DFT results

At the DFT-r2SCAN level, a (010)-oriented CuNiZr2 surface (P2_1/m, #11) (d_slab = 4.1 Å) shows a surface energy σ of 1.86 J/m^2.

At the PET-MAD-S 1.6 (machine-learned potential) level, a (100)-oriented ZnNb4Ti4 surface (I4/mmm, #139) (d_slab = 18.7 Å) shows a surface energy σ of 2.29 J/m^2.

At the HSEsol level, a (101)-oriented ZnCoSrP surface (P4/nmm, #129) (d_slab = 3.5 Å) (remark: doubtful: it includes the strain energy of another functional's geometry) shows a surface energy σ of 0.99 J/m^2.

According to DFT-r2SCAN, a (10-10)-oriented SnPd2Sc surface (P6_3/mmc, #194) (d_slab = 11.6 Å) has a surface energy σ of 1.58 J/m^2.

According to DFT-HSE06, the (11-20) surface of La5As4Bi (R-3m) (6.5 Å film) (remark: doubtful: it includes the strain energy of another functional's geometry) has a surface energy σ of 1.20 J/m^2.

At the r2SCAN+SOC level, a (0001)-oriented ZrHf3Mg3 surface (P6_3/m, #176) (d_slab = 12.3 Å) shows a surface energy σ of 1.39 J/m^2.

According to DFT-HSE06, a (100)-oriented CuYO3 surface (Pnma, #62) (d_slab = 6.2 Å) has a surface energy σ of 1.00 J/m^2.

At the DFT (LDA) level, the (110) surface of MgAgBi (F-43m) (16.4 Å film) (remark: doubtful: it includes the strain energy of another functional's geometry) shows a surface energy σ of 0.69 J/m^2.

According to r2SCAN+SOC, a (001)-oriented Ba2P surface (Fd-3m, #227) (d_slab = 6.6 Å) has a surface energy σ of 0.32 J/m^2.

According to MACE-MPA-0 (machine-learned potential), a (110)-oriented Al8Cu3Ag2 surface (Cmmm, #65) (d_slab = 6.8 Å) has a surface energy σ of 0.86 J/m^2.

At the DFT-r2SCAN level, the (100) surface of LaIrRhSb2 (P4/nmm) (4.6 Å film) shows a surface energy σ of 0.74 J/m^2.

According to PET-OMat-S (machine-learned potential), a (11-20)-oriented AlHf4C2Te surface (P-6m2, #187) (d_slab = 8.4 Å) has a surface energy σ of 1.67 J/m^2.

According to DFT-PBEsol, a (11-20)-oriented MoTaN surface (R3m, #160) (d_slab = 4.4 Å) has a surface energy σ of 2.86 J/m^2.

According to DFT-PBEsol, a (10-10)-oriented Zn3Pd2PtZr3 surface (P-62m, #189) (d_slab = 18.5 Å) has a surface energy σ of 2.02 J/m^2.

At the SevenNet-l3i5 (machine-learned potential) level, a (010)-oriented NiCoTe4 surface (C2/m, #12) (d_slab = 7.7 Å) shows a surface energy σ of 0.52 J/m^2.

At the DFT-HSE06 level, a (100)-oriented InPt2Ca2 surface (C2/c, #15) (d_slab = 19.3 Å) (remark: doubtful: it includes the strain energy of another functional's geometry) shows a surface energy σ of 1.05 J/m^2.